Calculated properties

Crystal & Symmetry & Case & Functional & Remark & Result \\
\hline
Ti$_2$MoSi & P4$_2$/mmc & - & BEEF-vdW & - & density of states within about 0.2 eV of the Fermi energy 1.345 states/eV per atom \\
FeRh$_2$In & P4/mmm & under an applied pressure of 3 GPa & DFT (PBEsol) & - & density of states within about 0.2 eV of the Fermi energy 0.839 states/eV per atom; mean magnitude of the group velocity on the Fermi surface 2.277 10⁵ m/s; spin polarisation in the vicinity of the Fermi level -71.32 %; maximum atom-resolved spin moment 3.217 μB \\
Li$_2$ZnAsS$_4$ & I-42m & - & DFT (PBEsol) & doubtful: the average over energy may be far from the value at the Fermi level itself, and can even change the other way & density of states within about 0.2 eV of the Fermi energy 0.375 states/eV per atom \\
L12 Ni$_3$Ge & - & - & DFT-LDA & - & density of states within about 0.2 eV of the Fermi energy 0.556 states/eV per atom; mean magnitude of the group velocity on the Fermi surface 1.489 10⁵ m/s \\